DFT results

Pd$_3$Pt$_4$TiSi$_8$ [Pm], neutral vacancy on the silicon sublattice (site 2 of 8), 32-atom cell by LDA => density of states within about 0.4 eV of the Fermi energy 0.400 states/eV per atom